Calculated properties

| compound | symmetry | method | result |
|---|---|---|---|
| Ga₂InP₃ | P6₃mc | DFT-r2SCAN | mean atomic volume 22 Å^3/atom |
| Ti₂FeTe₃Se | Cm | LAK | net magnetization 0.6 μ_B/atom |